We ran rVV10+SOC on NpO2F2 (R-3m) (remark: doubtful: differences from other cells or methods may come from unequal k-meshes, smearings or other settings) and found that its calculated bandgap is 0.2 eV.
We ran EAM (force field) on Ag5PtNi3 (Imm2) and found that its volume is 15 Å^3/atom.
When a (100)-oriented Zn3Ni2Hf2 surface (C2/m) (8.2 Å film) is calculated with DFT-HSE06 (remark: doubtful: it includes the strain energy of another functional's geometry), the γ_surf is 2.0 J m⁻².
We ran PBEsol+U on a (10-10)-oriented 2H delafossite AlCuO2 surface (12.3 Å film) (remark: doubtful: it includes the strain energy of another functional's geometry) and found that its γ_surf is 1.3 J m⁻².